DFT results

formula	symmetry	system	theory	theoretical energy band gap [eV]
orthorhombic BaRbBr₃	Pmmn	(100) face, thickness t = 4.9 Å	vdW-DF3-opt2	3.80
orthorhombic Zn₂HgMg₂Te₅	Imm2	(100) face, thickness t = 8.9 Å	HISS	2.83
Cu3Au-type Ir₃Ti	-	(311) face, thickness t = 6.9 Å	HSE06	0.00
Ir4Co6NiPtAl4	Fmmm	-	r²SCAN	0.00